optB86b-vdW predicts that MoAl2 in P6422 has a density of electronic states g(E) within roughly 0.2 eV on either side of the Fermi level of 0.772 states/eV per atom. WC predicts that hexagonal Co6ZrSi6 in P6/mmm, #191 has a density of electronic states g(E) within roughly 0.4 eV on either side of the Fermi level of 0.635 states/eV per atom. r2SCAN+D3(BJ)-ATM gives orthorhombic C2N2S2Se in Pnma, #62 (ε_biax = +3.6% in the (001) plane) a hole effective mass (harmonic mean over directions) of 2.607 mₑ, a total energy per atom referenced to zero strain of 2.614 meV/atom and an average in-plane stress (tensile positive) of 0.593 GPa. r2SCAN gives tetragonal SnAg2MgSe4 in I-42m, #121 a calculated minimum direct band gap of 0.445 eV. PBEsol predicts that Ruddlesden–Popper Sr3V2O7 in I4/mmm (+2.4% uniaxial strain along [100]) has a density of electronic states g(E) within roughly 0.4 eV on either side of the Fermi level of 0.315 states/eV per atom, a maximum local spin moment of 0.010 Bohr magnetons and a spin polarization near the Fermi level of 1.84 %. SOGGA predicts that rhombohedral ordered Ba0.5Sr0.5Zn in R3m, #160 has a ΔEf of -0.13 eV per atom. WC gives CaSn2 in R-3m a calculated Eg of 0.00 eV. PET-MAD-S 1.6 (machine-learned potential) gives cubic GaZnIr2 in Fm-3m, #225 an isotropic shear modulus μ (Hill approximation) of 105.7 GPa, a Hill-averaged Young's modulus of 273.5 GPa, an elastic constant C11 of 365.8 GPa, an elastic constant C12 of 149.8 GPa, an elastic constant C44 of 104.1 GPa and a ν (Hill average) of 0.294. PBEsol gives tetragonal CuRhMg5 in P4/mmm, #123 (remark: without LO-TO splitting) a top zone-centre optical mode of 321 1/cm. r2SCAN gives orthorhombic V3B4 in Immm, #71 (at a pressure of 4 GPa) a density of electronic states g(E) within roughly 0.2 eV on either side of the Fermi level of 0.378 states/eV per atom. HSE06 predicts that monoclinic Bi2Sc6SbS3 in C2/m, #12 has a calculated Eg of 0.00 eV. LAK gives tetragonal BiIn3Te2 in I4/mmm, #139 a calculated Eg of 0.00 eV. GAM predicts that trigonal Al4Ga2P3As3 in P3m1, #156 has a lowest Γ-point phonon frequency excluding acoustic modes (imaginary reported as negative) of 50.38 1/cm, a mean clamped-ion dielectric constant of 8.976 and a polarization-averaged long-wavelength refractive index of 2.996. LAK gives Ta2Si in I4/mmm a density of electronic states g(E) within roughly 0.2 eV on either side of the Fermi level of 0.403 states/eV per atom and a Fermi velocity averaged over the Fermi surface of 6.252 10⁵ m/s. r2SCAN predicts that cubic Zn2AgTi in Fm-3m, #225 has a density of electronic states g(E) within roughly 0.2 eV on either side of the Fermi level of 0.581 states/eV per atom, a Fermi velocity averaged over the Fermi surface of 3.600 10⁵ m/s, an isotropic shear modulus μ (Hill approximation) of 46.52 GPa, a Hill-averaged Young's modulus of 123.4 GPa, an elastic constant C11 of 147.4 GPa and an elastic constant C12 of 104.4 GPa. HSE06 gives orthorhombic Ti2WHfSi4 in Pmm2, #25 (at a pressure of 3 GPa) a density of electronic states g(E) within roughly 0.2 eV on either side of the Fermi level of 0.350 states/eV per atom. HSE06+D3(BJ) predicts that triclinic C8H5ClAs4 in P-1, #2 has a calculated minimum direct band gap of 2.131 eV. PBEsol predicts that monoclinic TiCu2Sr2Se5 in C2/m, #12 has a ΔEf of -1.17 eV per atom. rev-vdW-DF2 predicts that monoclinic InPS in C2/m, #12 has a bulk modulus of 21 GPa. LDA gives tetragonal MnTiS8 in P422, #89 (remark: doubtful: it includes the strain energy of another functional's geometry) a ΔEf of -0.58 eV per atom. rVV10 predicts that monoclinic Mo4W2NbTa2 in C2/m, #12 has a density of electronic states g(E) within roughly 0.2 eV on either side of the Fermi level of 0.438 states/eV per atom. PET-MAD-S 1.6 (machine-learned potential) predicts that orthorhombic Ge4SPoTe2 in Fmm2, #42 (ε_biax = +1.6% in the (001) plane) has a cell volume per atom of 27.8 Å3/atom. r2SCAN predicts that orthorhombic RhIrMoAl in Pmmm, #47 has an isotropic aggregate VS of 2.177 km/s and a θD^el of 301.2 K. r2SCAN+D3(BJ) gives C18H10O4 in P-1 (remark: doubtful) a hole effective mass (harmonic mean over directions) of 0.915 mₑ.